First-principles data

Q: What does harmonic transition-state theory on r2SCAN+rVV10//rev-vdW-DF2 give for the reaction Cu(cod)* → Cu* + cod* on Cu(111) (cod: 1,5-cyclooctadiene) (remark: the same calculation in rev-vdW-DF2 missed its lab check on barriers)?
A: The log10 of the forward rate constant in s⁻¹ at 200 °C is 2.4, the log10 of the forward rate constant in s⁻¹ at 300 °C is 4.3, the log10 of the forward rate constant in s⁻¹ at 400 °C is 5.6 and the 300 °C reverse rate constant per site at unit coverages, log10(k/s⁻¹) is 11.8.

Q: What does r²SCAN give for diffusion of interstitial boron in TaN (tantalum nitride) (P6̄m2) (at rest B takes a site of N and pushes that atom out, at the highest saddle for diffusion within the (001) plane, B next to 2 N)?
A: The closest B-N contact is 1.51 angstrom, the B offset from the nearest ideal N position is 1.37 angstrom and the B jump distance is 1.09 angstrom.

Task: estimate the B3LYP-D4/C-PCM result for transition state 1 in the aqueous-phase Ge–O scission of the GeO₂ model cluster Ge(OH)₃-OGe(OH)₃ by HCl (3 further explicit waters, etchant at 1 mol/L, its parts already together, associative path; at this point: Ge-Cl forms).
Answer: Ge-O bond distance (bond to the leaving group) 1.783 angstrom, imaginary frequency (absolute value) 65 cm^-1, r(Ge–Cl, forming) 2.848 angstrom and ∠(forming bond, bond to LG) 176 deg

Task: estimate the transition-state theory on rev-vdW-DF2//r2SCAN+rVV10 result for the reaction RuO4 → RuO3* + O* at a full inhibitor layer of 1,3-dimethylimidazol-2-ylidene (bound by IMe → C5H7N2* + ½ H2; 3.8 per nm²) on bare Ru(0001) slab (1.57 nm² cell, gas at 10 Pa) (remark: not checked against measurements; from a constrained structure, not a true saddle; its electronic state is in doubt; the inhibitors move aside, over an unknown barrier; the top may be a constrained point on the way into the layer; with estimated vibrations).
Answer: log10 k_r (reverse reaction, k_r in s⁻¹) at 250 °C 8.0 and log10 of the fraction of impinging molecules that react at 250 °C 0.0

Q: What does ωB97M-V/C-PCM//B3LYP-D4 give for the aqueous cleavage of the Si-O bond of Si(OH)F2-OSiH3 (a cluster model of SiO2) by H3PO4 with H3O⁺ (3 further explicit waters, etchant at 1 mol/L, its parts already together, associative path) (remark: this method missed its lab check)?
A: The ΔG‡(25 °C, largest rise from reactants or any earlier minimum) is 69.4 kJ/mol and the log10(k_Eyring/s⁻¹) per bond at 25 °C with 1 mol/L pre-associated etchant is 0.6.

Q: What does PBEsol on HSE06 geometries give for technetium on a lattice site (Tc_Si) in Si (silicon) (charge 0, spin 1/2, about D2d symmetry, nucleus: Si with 4 Si at 2.35 to 2.36 Å, 3.86 Å from the atom with the most spin, mean of 4 alike) (remark: another electronic state than HSE06's; not a gapped ground state in this method; the isotropic part lacks core polarization)?
A: The isotropic part of the ²⁹Si hyperfine tensor is -0.07 MHz and the axial component b of the ²⁹Si hyperfine tensor (A∥ = a + 2b) is 0.20 MHz.

Q: What does r2SCAN+rVV10//rev-vdW-DF2 give for the reaction Ir(acac)(CO)2* → Ir(CH3C(O)CC(CH3)O)(CO)2* + H* on Ir(111) (acac: acetylacetonate) (remark: this method puts whole depositions too far uphill)?
A: The reaction energy E_rxn, non-interacting separate adsorbates is -0.32 eV.

Task: estimate the PBEsol + Boltzmann transport with a constant mean free path result for Co₄SnSb₁₂ (Im3̄) (r2SCAN structure) (remark: the same calculation in r2SCAN missed its lab check).
Answer: initial slope dρ_H/dB of the ordinary Hall resistivity at 295 K (negative if electron-like) -4.75 ×10⁻¹⁰ m³/C

Task: estimate the ωB97X-D3(BJ) result for the gas-phase silylation Ni(CH2CHCH2)Cp + Si2H6 → Ni(SiH3)Cp + SiH3CH2CHCH2.
Answer: R_Ni–C (reacting bond in reactant 1) 1.94 angstrom, first-reactant Mayer bond order for the Ni–C bond that undergoes reaction 1.96, Hirshfeld partial charge on the Ni atom of the first reactant 0.10 e, Si-Si bond length (reacting bond, second reactant) 2.33 angstrom, Mayer bond order (MBO) of the second reactant's reacting Si–Si bond 0.95 and Hirshfeld partial charge on Si at the reaction site of the second reactant 0.2 e

Task: estimate the RPBE//rev-vdW-DF2 result for SiClOC(CH₃)(CHC(CH₃)(O))* → acac* + SiCl* on the Si-terminated IrSi(011) surface (b < a < c) (acac: acetylacetonate) (remark: not checked against measurements).
Answer: reaction energy E_rxn, non-interacting separate adsorbates 0.74 eV

Task: estimate the ωB97M-V/SMD//B3LYP-D4 result for the first transition state in the aqueous cleavage of the Si-O bond of Si(OH)2-O in the ring Si(OH)2O(SiH2O)2 (a cluster model of strained SiO2) by water (3 further explicit waters, in pure water, associative path; at this point: Si-O forms).
Answer: Wiberg bond index (WBI) for the Si-O bond to the departing group 0.69, q_IAO(central Si) 1.89 e, net atomic charge of the leaving O from IAO population analysis -1.02 e and Wiberg bond order of the Si–O bond being formed 0.23

Task: estimate the DD-RSH-CAM result for a carbon atom occupying a sulfur lattice site (C_S) in 1T-hafnium disulfide.
Answer: (2-/0) defect level above the top of the valence band 0.94 eV and (2-/0) defect level below the bottom of the conduction band 1.10 eV

Task: estimate the B2GP-PLYP-D3(BJ)//ωB97X-D3(BJ) result for the gas-phase dissociative electron attachment e⁻ + Mo(NtBu)Cl2 → MoCl2⁻ + NtBu (remark: not checked against measurements).
Answer: thermochemical threshold at 0 K 2.93 eV

Q: What does GGA-PBEsol give for La₂O₃ (lanthanum oxide) (P3̄m1) (A-type structure, in tension along [0001], other stresses relaxed) (remark: not checked against measurements)?
A: The engineering tensile strain at peak stress is 15 %.

Task: estimate the LAK + defect scattering theory result for off-center O_Pt in PtSi (platinum silicide) (Pnma) (remark: not checked against measurements; the crystal distorts easily, so it may depend on the cell).
Answer: direction-averaged residual resistivity per atomic percent in the dilute limit 35.7 μΩ cm per at.%

Q: What does HSE06 give for an O vacancy near the interface of amorphous Al2O3 on amorphous In3GaZn2O8 (1.1 Å into the amorphous In3GaZn2O8 from interface 1, at a site bonded to 1 Ga + 1 In + 1 Zn) (remark: one site in one model; one charge is only metastable; the glass itself may hold the carrier; includes a wider rearrangement of the stack; not converged with the cell's size; a lower structure may be missing; this method missed its lab check)?
A: The E_t − E_v (+2/+1), a-In₃GaZn₂O₈ is 3.16 eV, the E_C − E_t (+2/+1, a-In₃GaZn₂O₈) is -0.89 eV, the E_t − E_v (+2/+1), a-Al₂O₃ is 2.99 eV, the E_C − E_t (+2/+1, a-Al₂O₃) is 2.45 eV, the E_t − E_v (+2/0), a-In₃GaZn₂O₈ is 3.00 eV and the E_C − E_t (+2/0, a-In₃GaZn₂O₈) is -0.74 eV.

Task: estimate the PBEsol ΔSCF on r2SCAN geometries result for an O atom (bonded to 1 Ti at 2.23 Å and 4 Hf at 2.27 to 2.52 Å; 2.2 Å into the amorphous HfO2 from the electrode's outer plane) in a stack of amorphous HfO₂ capacitor with TiN(001) electrodes (remark: atoms' shifts narrowly missed their lab check; one small model of the interface; the stack has a lower, rebuilt form; the shift's zero is unsure by a few tenths of an eV).
Answer: core-level shift (CLS) of O 1s from its mean binding energy in amorphous HfO₂ between 3 and 5.5 Å from the metal -0.06 eV, initial-state O 1s core-level BE shift (zero at the mean line 3–5.5 Å from the metal in amorphous HfO₂) 0.25 eV and final-state (relaxation) component of the O 1s chemical shift referenced to the mean peak position in amorphous HfO₂ at 3 to 5.5 Å from the metal -0.31 eV

Q: What does r2SCAN with HSE06 band edges give for a barium atom occupying a silicon lattice site (Ba_Si) in zinc blende Ge₀.₅Si₀.₅ (remark: a charge may not be stable; not converged with the cell's size)?
A: The (2-/1-) defect level above the top of the valence band is 1.00 eV and the (2-/1-) defect level below the bottom of the conduction band is 0.09 eV.

Q: What does r²SCAN give for ZrO₂:Ge (Pca2₁, Ge on 6.25% of cation sites) ((111) film at -1% biaxial strain, one quasi-random Zr30Ge2O64 cell, uniform polarization reversal through the tetragonal structure) (remark: the same calculation in r2SCAN+rVV10 missed its lab check; real films switch at far lower fields)?
A: The intrinsic E_c from the steepest slope of the path (forward) is 9.6 MV/cm and the E_c,int from the path's maximum slope, backward direction is 8.0 MV/cm.

Q: What does HSE06 give for N replacing O, plus added F, near the interface of an amorphous Al₂O₃ layer on amorphous InGaZnO₄ (2.5 Å into the amorphous InGaZnO4 from interface 1) (remark: one site in one model; the glass itself may hold the carrier; includes a wider rearrangement of the stack; an unsure charge correction; this method missed its lab check)?
A: The E_t − E_v (+1/-2), a-InGaZnO₄ is 2.00 eV.

Q: What does ωB97M-V/SMD//B3LYP-D4 with no outer waters give for the aqueous conversion of [VO(C6H5O2)(OH)(H2O)2]⁺ (distorted octahedral, singlet, ligand bound by 1 phenolic O and 1 phenolic OH, protonated at coordinated phenolic O) to [VO(C6H5O2)(OH)(H2O)3]⁺ (octahedral, singlet, ligand bound by 1 phenolic O, protonated at phenolic O) (balanced by liquid water; ligand, in any protonation state: catecholate) (remark: not checked against measurements)?
A: The standard Gibbs free energy change at 25 °C is 13.4 kJ/mol.

Q: What does PBEsol on r2SCAN geometries give for 1/6[112̄](111) slip in BN (boron nitride) (F4̄3m) (in the glide set, with 10×10²⁰ free holes per cm³) (remark: not checked against measurements)?
A: The unstable stacking fault energy γ_usf with relaxation only normal to the slip plane is 3143 mJ/m² and the γ-surface energy at the full slip vector, atoms relaxed only perpendicular to the slip plane is 173 mJ/m².

Task: estimate the LC-ωPBE-D3(BJ)/SMD//B3LYP-D4 result for the cleavage of the Si–O bond by H₃PO₄ in water for the Si(OSiH₃)(OH)F-OSiH₃ cluster model of SiO₂ (3 further explicit waters, etchant at 1 mol/L, associative path) (remark: this method missed its lab check; the change with temperature is unreliable).
Answer: log10 of the pseudo-first-order Eyring rate constant per bond in s⁻¹ at 80 °C and 1 mol/L etchant 2.9 and log10 of the pseudo-first-order Eyring rate constant per bond in s⁻¹ at 160 °C and 1 mol/L etchant 2.8

Task: estimate the HSE06-D3(BJ)//r2SCAN+rVV10 result for a neutral Sb atom on Si's site in hydrogen-covered Si(001) (2×1 reconstruction, lateral strain −1.5%) (2.29 nm² cell) (remark: its electronic state is in doubt; its k-points omit Γ, so the gap may be too wide).
Answer: computed gap of the thin slab with its surface states (with Sb in the second atomic layer) 0.10 eV, highest occupied level of the slab (with Sb in the second atomic layer, relative to vacuum) -3.46 eV and lowest unoccupied level of the slab (with Sb in the second atomic layer, relative to vacuum) -3.35 eV